Q: What does DFT (r2SCAN) give for CrRh3 (Pmmn, #59)?
A: The avg. Bader charge (Cr) is 0.99 e and the avg. Bader charge (Rh) is -0.33 e.

Task: estimate the r²SCAN+SOC result for Sr2PdTiO6 (I4/m, #87).
Answer: valence-band spin-splitting energy 0.00 meV, valence-band spin-splitting constant 0.00 eV Å, CB spin splitting 0.00 meV and conduction-band spin-splitting coefficient α 0.00 eV Å